Simulation summary

a-SiO2 surface at a coverage of 4.1 OH/nm², band of the twist of CH2 bonded to C and N (mixed with the rock of CH3 bonded to C; 3 modes per cell) at the reacting site after the step O-H* + Hf(NEtMe)4 → O-Hf(NEtMe)3* + HNEtMe, 1.5 nm² cell
functional: r2SCAN+rVV10
remark: one small patch, and a learned potential made the glass; the product may have lower forms
share of the named motion in the band: 64 %

pristine W(110), reaction [S]* + Mo(PhEt)2 → [S]Mo(PhEt)* + PhEt (Mo(PhEt)2 = bis(ethylbenzene)molybdenum) at a full inhibitor layer of butanethiol (bound by BuSH → C4H9* + S* + ½ H2; 2.7 per nm²), 1.48 nm² cell
functional: rev-vdW-DF2//r2SCAN+rVV10
remark: not checked against measurements; a structure isn't fully relaxed; from a constrained structure, not a true saddle
transition-state energy (relative to the separated reactants): 1.67 eV